DFT results

crystal & system & method & remark & ²H C_Q [MHz] & EFG asymmetry parameter η \\
\hline
InGaZnO$_{4}$ (amorphous, low density, 5.24 g/cm³) & H atom (neighbours Ga at 1.62 Å (which has 4 O); nearest O at 2.50 and 2.51 Å) at interstitial H (charge -1; as H on metal; nearest metals Ga at 1.6 Å, Zn at 2.4 Å, Zn at 2.4 Å, Zn at 2.8 Å and In at 3.0 Å) & LAK on r2SCAN geometries & such values missed their lab check, which had only other elements; a learned potential made the glass; usually not the lowest form at this charge & 0.062 & 0.16 \\
amorphous multicomponent oxide with In, Ga and Zn cations in a mole ratio of 1:1:2 & H atom (neighbours In at 1.76 Å (which has 5 O), Zn at 1.90 Å (3 O); nearest O at 2.60 and 2.82 Å; H at 2.15 Å) at an O vacancy holding two H (charge 0; as two H on metals; the missing O was bonded to 2 In and 2 Zn; nearest metals Zn at 1.8 Å, In at 2.2 Å, In at 2.4 Å, Zn at 3.0 Å and Ga at 3.4 Å) & LAK on r2SCAN geometries & such values missed their lab check, which had only other elements; a learned potential made the glass & 0.072 & 0.08 \\
amorphous multicomponent oxide with In, Ga and Zn cations in a mole ratio of 2:3:1 & H atom (of a hydroxyl; nearest O at 1.004 and 1.64 Å; its O has Ga at 1.90 Å (which has 4 O), In at 2.12 Å (6 O)) at interstitial H (charge -1; as a hydroxyl; nearest metals Ga at 2.5 Å, In at 2.5 Å, Ga at 2.6 Å, Ga at 3.0 Å and Ga at 3.0 Å) & LAK on r2SCAN geometries & such values missed their lab check, which had only other elements; a learned potential made the glass; it may ionize in a larger cell; metals trap two of the electrons, and in HSE06 such forms are almost never as stable as charge +1 & 0.177 & 0.09 \\
amorphous multicomponent oxide with In, Ga and Zn cations in a mole ratio of 5:1:6 & H atom (neighbours In at 1.80 Å (which has 4 O), Zn at 1.90 Å (4 O); nearest O at 2.42 and 2.49 Å) at an O vacancy holding one H (charge +1; as H on metal; the missing O was bonded to 2 In and 2 Zn; nearest metals Zn at 2.0 Å, In at 2.3 Å, Zn at 2.4 Å, In at 2.5 Å and Zn at 2.9 Å) & LAK on r2SCAN geometries & such values missed their lab check, which had only other elements; a learned potential made the glass & 0.047 & 0.53 \\
non-crystalline In-Ga oxide of metal composition In:Ga = 3:1 & H atom (neighbours Ga at 1.54 Å (which has 3 O); nearest O at 2.46 and 2.63 Å) at interstitial H (charge -1; as H on metal; nearest metals Ga at 1.5 Å, Ga at 3.0 Å, In at 3.0 Å, Ga at 3.1 Å and Ga at 3.2 Å) & LAK on r2SCAN geometries & such values missed their lab check, which had only other elements; a learned potential made the glass; usually not the lowest form at this charge & 0.088 & 0.03 \\
amorphous multicomponent oxide with In, Ga and Zn cations in a mole ratio of 2:1:1 & H atom (neighbours Zn at 1.90 Å (which has 4 O), In at 2.02 Å (5 O), In at 2.19 Å (4 O); nearest O at 2.73 and 2.82 Å) at an O vacancy holding two H (charge 0; as two H on metals; the missing O was bonded to 2 In and 2 Zn; nearest metals Zn at 2.0 Å, In at 2.1 Å, In at 2.2 Å, Zn at 2.5 Å and Zn at 3.4 Å) & HSE06 on r2SCAN geometries & such values missed their lab check, which had only other elements; a learned potential made the glass & -0.027 & 0.14 \\
amorphous multicomponent oxide with In, Ga and Zn cations in a mole ratio of 4:2:3 & H atom (neighbours Ga at 1.64 Å (which has 3 O), Ga at 1.98 Å (4 O); nearest O at 2.37 and 2.60 Å) at an O vacancy holding one H (charge +1; as H on metal; the missing O was bonded to 2 In and 2 Ga; nearest metals Ga at 1.8 Å, Ga at 2.1 Å, In at 2.5 Å, In at 2.5 Å and Zn at 3.2 Å) & LAK on r2SCAN geometries & such values missed their lab check, which had only other elements; a learned potential made the glass & 0.063 & 0.17 \\
amorphous multicomponent oxide with In, Ga and Zn cations in a mole ratio of 2:2:1 & H atom (of a hydroxyl; nearest O at 0.986 and 1.78 Å; its O has In at 2.08 Å (which has 5 O), In at 2.26 Å (6 O), In at 2.59 Å (5 O)) at interstitial H (charge -1; as a hydroxyl; nearest metals In at 2.6 Å, In at 2.6 Å, In at 2.7 Å, Ga at 2.8 Å and In at 2.8 Å) & r²SCAN & such values missed their lab check, which had only other elements; a learned potential made the glass; it may ionize in a larger cell; metals trap two of the electrons, and in HSE06 such forms are almost never as stable as charge +1 & 0.228 & 0.06 \\